1. AlCu4, (110) slab, about 12 Å thick ({210} on the underlying cubic axes), with Pt for the outermost Cu: HISS work function 4.79 eV
2. GeSc (Pnma), (001) face, 5.4 Å film: MVS work function 3.68 eV
3. AgCu2Pt (I4/mmm), (100) face, 8.0 Å film: PBEsol work function 4.95 eV
4. Sr2NbO4 (I4/mmm), (100) surface, 4.0 Å film: HSE06 work function 2.29 eV
5. Mo3Ta2 (R-3m), (0001) face, 18.5 Å film: AM05 work function 3.43 eV
6. BaSi2 (P6/mmm), (10-11) surface, 14.5 Å film: HSE06 work function 3.05 eV
7. AlCCr2 (R-3m), (11-20) face, 7.0 Å film: LDA work function 3.96 eV
8. SbSeTe (C2/m), (100) face, 12.5 Å film: mTASK work function 5.29 eV
9. Au6SiSr (R-3m), (10-10) face, 9.7 Å film: r2SCAN work function 4.23 eV
10. CaGeLi2 (Fm-3m), (110) face, 9.3 Å film: LDA (remark: doubtful) work function 3.15 eV
11. NbNi2Sn (Fm-3m), (110) face, 8.7 Å film: r²SCAN+rVV10 work function 4.61 eV
12. Cu2HfIn (Fm-3m), (110) face, 8.9 Å film: r²SCAN+SOC work function 4.60 eV
13. TaPt (P4/mmm), (101) surface, 18.4 Å film: MGGAC work function 4.93 eV
14. full-Heusler TiMn2Ge (Fm-3m), (110) surface, 8.2 Å film: PBEsol (remark: doubtful) work function 4.50 eV
15. IrNi3 (P4/mmm), (110) face, 9.2 Å film: r2SCAN work function 5.09 eV
16. Cu2IrMg4 (R-3m), (0001) face, 21.1 Å film: LDA work function 3.50 eV